{"compound": "U3Si", "space_group": "I4/mmm", "system": "started as C2/m", "method": "MS-PBEl", "density of electronic states g(E) within roughly 0.2 eV on either side of the Fermi level [states/eV per atom]": 1.978, "ΔE (vs. Fmmm phase) [meV per atom]": 0.000}